Task: estimate the r2SCAN meta-GGA result for Rb2PdO2 (Cmc21, orthorhombic) (same cell size and shape as K2PdO2) (remark: without LO-TO splitting).
Answer: highest zone-center phonon frequency 563 cm⁻¹

Q: What does MACE-MPA-0 (machine-learned potential) give for HfTi2C3 (P3m1, trigonal)?
A: The shear modulus (Hill average) is 45.03 GPa, the Young's modulus (Hill average) is 124.0 GPa, the elastic constant C11 is 245.6 GPa, the elastic constant C12 is 142.3 GPa, the elastic constant C13 is 131.6 GPa and the elastic constant C33 is 210.4 GPa.

Task: estimate the HSE06 hybrid DFT result for Au4AgIn (C2/m, monoclinic).
Answer: formation energy -0.1 eV per atom

Task: estimate the HSE06 hybrid DFT result for PdIn (Pnma, orthorhombic).
Answer: lowest optical phonon at the zone centre (negative if imaginary) 59.31 cm⁻¹

Q: What does HSE06 hybrid DFT give for MgPtCuSn (F-43m, cubic)?
A: The elastic constant C44 is 69.05 GPa and the Poisson's ratio (Hill average) is 0.387.

Task: estimate the HSE06 hybrid DFT result for ScInS2 (R-3m) (-0.5% biaxial strain in the (0001) plane).
Answer: calculated smallest direct gap 2.146 eV, energy relative to the unstrained cell 0.484 meV/atom and mean in-plane stress, positive in tension -0.550 GPa

Task: estimate the SevenNet-0 (machine-learned potential) result for Hf6PtAl2 (P-62m) (-3% biaxial strain in the (11-20) plane).
Answer: energy relative to the unstrained cell 9.427 meV/atom and mean in-plane stress, positive in tension -2.598 GPa

Task: estimate the PBEsol0+SOC result for GaP (P42/mnm, tetragonal).
Answer: highest zone-centre vibration of the computed cell 413.2 cm⁻¹